Calculated properties

non-crystalline SiO2 carrying 4.1 OH per nm² of surface, surface O atom (bonded to Si, and to Si of the adsorbate; 0.4 Å below the adsorbate-free surface's top heavy atom) beside the adsorbed product of the step O-Si(OEt)3* + H2O → O-Si(OH)(OEt)2* + EtOH (earlier: Si(OEt)4 binds at O-H and loses OEt as EtOH), coverage 0.69 per nm²
functional: r2SCAN on r2SCAN+rVV10 geometries
remark: one small patch, and a learned potential made the glass; the surface is metastable, as it has a lower form; the product may have lower forms
Bader charge of O (ground state): -1.62 e
Bader charge of O (with the core hole, counting its charge): -0.91 e